DFT results

InAlSe2Te (Cm), -1.6% biaxial strain in the (001) plane by r2SCAN+rVV10 -> mean atomic volume 25.5 Å³ per atom
HfMnAu4 (C2/m), +3% shear strain between [010] and [100] by r2SCAN+rVV10 -> magnetization M 0.73 μ_B/atom
tetragonal ZrTaNb (I4mm) by GGA-PBEsol -> K0 141 GPa
tetragonal SiS2 (I-42d) by r²SCAN -> c44 36.88 GPa, Poisson's ratio (Hill) 0.207, longitudinal sound velocity vl (polycrystalline) 5.114 km s⁻¹, transverse wave speed cT in a polycrystalline solid 3.108 km s⁻¹, Debye temperature from elastic constants 363.4 K
GaSeF (P21/m) by LDA -> mean atomic volume 19.6 Å³ per atom
cubic AuAgIn (F-43m) by BEEF-vdW -> E_f -0.05 eV per atom
WMoRhAg (Pmmm) by HSE -> mean atomic volume 15.1 Å³ per atom
rhombohedral SnGe4SiN8 (R3m) by GW (G0W0@r2SCAN) -> theoretical smallest direct gap 2.740 eV
Ta2NbAsN2 (Amm2) by LDA -> mean atomic volume 12.6 Å³ per atom
orthorhombic Sn3Ge5 (Amm2) by PET-OMat-S (machine-learned potential) -> lowest ω_opt(Γ) (< 0 if imaginary) 39.35 cm⁻¹
tetragonal TaAl5 (P4/mmm) by PET-MAD-S 1.6 (machine-learned potential) -> mean atomic volume 16.2 Å³ per atom
rhombohedral Mg2RuGa3 (R-3m), -1% (0001) biaxial strain by HSE (remark: without LO-TO splitting) -> ω_max(Γ) 324 cm⁻¹
Hf3C2N (P-3m1), +5.4% shear strain between [0001] and [1-100] by r²SCAN (remark: without LO-TO splitting) -> ω_max(Γ) 683 cm⁻¹
tetragonal PtGaSi (P4/nmm) by GGA-PBEsol -> ρ × λ parallel to the c axis 14.24 10⁻¹⁶ Ω m²
TiTaPdAl3 (Amm2) by r²SCAN -> resistivity ρ at 300 K 25.4 μΩ cm
LaPtNiGa (R3m) by PET-OMat-S (machine-learned potential) -> c44 21.11 GPa, Poisson's ratio (Hill) 0.344, longitudinal sound velocity vl (polycrystalline) 3.612 km s⁻¹, transverse wave speed cT in a polycrystalline solid 1.759 km s⁻¹, Debye temperature from elastic constants 216.8 K
hexagonal CaNi3Al2 (P6/mmm) by MACE-MPA-0 (machine-learned potential) -> mean atomic volume 15.3 Å³ per atom
tetragonal Ca6MgCd3Al2 (I4mm) by HSE -> theoretical energy band gap 0.00 eV
NaNbO2 (P63/mmc) by HSE06@PBE -> theoretical energy band gap 2.16 eV
tetragonal CsCaH2F (P4/mmm) by HSE -> theoretical energy band gap 4.21 eV
rhombohedral CsZn2BO3Cl2 (R32), -1.5% (0001) biaxial strain by SevenNet-0 (machine-learned potential) -> E_strained − E_unstrained 2.789 meV atom⁻¹, mean in-plane normal stress in the tension-positive convention -1.236 GPa
monoclinic Mg2CuInSe4 (Cm) by PBEsol+D3 (remark: doubtful: it includes the strain energy of another functional's geometry) -> E_f -0.78 eV per atom
trigonal CaInAlGe2 (P3m1), at the lattice parameters of SrInAlGe2 by WC -> theoretical energy band gap 0.00 eV
tetragonal YCoAl5 (P4/mmm), uniaxially strained by +2% along [100] by r2SCAN+rVV10 -> mean atomic volume 17.2 Å³ per atom
tetragonal Hg5Zn2Te7 (I-4m2) by GGA-PBEsol -> K0 44 GPa
rhombohedral Be2Zn2Se3Te (R3m) by r2SCAN+rVV10 -> theoretical energy band gap 1.51 eV
NaBeBi (P63/mmc) by GGA-PBEsol -> theoretical smallest direct gap 0.741 eV
hexagonal Ag2InGaO4 (P-6m2) by HISS -> theoretical energy band gap 2.56 eV
ZrNb2TaS8 (P3m1) by optPBE-vdW -> electronic DOS in a window of about ±0.4 eV centered on the Fermi energy 0.576 states/eV per atom
SrSb2Sc2O7 (R32) by r2SCAN+D3(BJ) -> static k value 9.0
zinc-blende SiGe, uniaxially strained by +3.6% along [001] by GGA-PBEsol -> mean atomic volume 21.8 Å³ per atom
tetragonal MoRu2Ni (P4/mmm) by MACE-MPA-0 (machine-learned potential) -> c44 152.4 GPa, Poisson's ratio (Hill) 0.307, longitudinal sound velocity vl (polycrystalline) 6.465 km s⁻¹, transverse wave speed cT in a polycrystalline solid 3.414 km s⁻¹, Debye temperature from elastic constants 477.3 K